DFT results

Formula, Case, Method, Remark, Result
elementary step cyclo[CH(CH3)CH2CH2CH2CH2]* → cyclo[C(CH3)CH2CH2CH2CH2]* + H* on the Ru(0001) surface, -, RPBE//rev-vdW-DF2, "the reactant is unbound in this method, so this means little", "E_TS − E_IS, with the adsorbed reactant as initial state 1.25 eV"
reaction Mo(N(CH3)2)4* → Mo(N(CH3)2)3* + N(CH3)2* on Mo(110) precovered with 4.6 H per nm², 1.75 nm² cell, r2SCAN+rVV10//rev-vdW-DF2, the same calculation in rev-vdW-DF2 missed its lab check on clean surfaces' barriers; the top lies below the separated reactants or products, "E_TS − E_IS, with the adsorbed reactant as initial state -0.01 eV; E_a,app (from the gas-phase reactant) -4.22 eV; ΔΔE_TS (covered − clean, each vs. gas phase) 0.13 eV"